Computed values

BaS2 [Cmmm] was studied in GW (G0W0 from PBE), where its computed Eg (direct) equals 2.814 eV.

Within GLLB-SC, wurtzite SnC ((0001)-plane biaxial strain: -0.75%) is found to have a computed Eg (direct) of 1.232 eV.

Ce3HfO8 [P4/mmm] (at a pressure of 3 GPa) was studied in DFT-PBE, where its computed Eg (direct) equals 1.897 eV.

Li2Si2O5 [Ccc2] ((001)-plane biaxial strain: +2%) was studied in HSE06@PBE, where its computed Eg (direct) equals 7.095 eV.

Within mBJ, calcite-type GaBO3 [R-3c] (+1% biaxial strain in the (10-10) plane) is found to have a computed Eg (direct) of 6.231 eV.

Within HSE06@PBE, K2S [Pnma] (on the lattice of Rb2S) is found to have a computed Eg (direct) of 2.989 eV.

Within LAK, Pb6SeTe5 [P-3m1] (uniaxially strained by -1% along [11-20]) is found to have a computed Eg (direct) of 1.160 eV.

Within GW (G0W0 from PBE), ZnSiN2 [R3m] (+1% biaxial strain in the (0001) plane) is found to have a computed Eg (direct) of 1.654 eV.

Within AM05, 2H-WS2 [P6_3/mmc] is found to have a computed Eg (direct) of 1.814 eV. Measurements on it find a smallest direct gap of 2.0 eV (300 K, A exciton transition energy, exciton binding not added).

CdHgSTe [P3m1] (uniaxially strained by +1.2% along [0001]) was studied in DFT-HSE06, where its computed Eg (direct) equals 0.325 eV.

PbTiO2S [P4/mmm] (at a pressure of 5 GPa) was studied in DFT-HSE06, where its computed Eg (direct) equals 0.628 eV.

Within HSEsol, ordered Sn0.1Si0.4Ge0.5 [I-4] is found to have a computed Eg (direct) of 1.761 eV.